First-principles data

## Ga7AlN5As3 (P3m1, No. 156)
SOGGA results
density of states within about 0.4 eV of the Fermi energy: 0.089 states/eV per atom

## La2W3O12 (lanthanum(III) tungstate) (C2/c, No. 15), point defect Bi_W (4-fold site), 1-in-6 replacement
WC results
total spin magnetic moment of the cell: 1 μ_B
max. atomic spin moment ms: 0.224 μ_B

## (110)-oriented IrRhGe4 surface (I41/amd, No. 141), film thickness 6.2 Å
PBEsol results
work function: 4.63 eV

## (110)-oriented Pt5Al surface (P4/mmm, No. 123), film thickness 9.8 Å
rev-vdW-DF2 results
remark: doubtful: it includes the strain energy of another functional's geometry
surface energy σ: 2.07 J/m^2

## HfAuIn (P-6m2)
r2SCAN results
density of states within about 0.2 eV of the Fermi energy: 0.495 states/eV per atom
average band velocity magnitude at EF: 5.274 10⁵ m/s

## NbCu2 (P6/mmm, No. 191)
optB86b-vdW results
calculated band-gap energy: 0.00 eV

## Hg5ZnSeTe5 (P1, No. 1), point defect Zn_i[0], 36 atoms per supercell
optB88-vdW results
calculated energy of the lowest unoccupied state relative to the highest occupied state: 0.000 eV

## (001)-oriented Ti2NbPt3 surface (Imma, No. 74), film thickness 17.7 Å
PBEsol results
net spin moment: 0.00 μ_B/atom